Calculated properties

Task: estimate the PBEsol result for a F atom occupying an O lattice site in NaO<sub>4</sub>I [C2/c] (1/16 substitution).
Answer: ΔE<sub>sub</sub> -1.36 eV

Task: estimate the PBE result for a (10-10) slab of TaN (with a thickness of about 8 Å).
Answer: electron work function 4.32 eV